First-principles data

[HSE06] bixbyite In2O3 in Ia-3, Rh on In's site, charge +2, spin 1, on the In site with 6 O at a mean 2.18 Å, about Ci symmetry, nucleus: In with 6 O at 2.12 to 2.28 Å, 3.35 Å from the atom with the most spin, mean of 2 alike: NQCC of ¹¹⁵In = 156 MHz, asymmetry of the EFG tensor = 0.60, Voronoi atomic spin population ρ = -0.001 electrons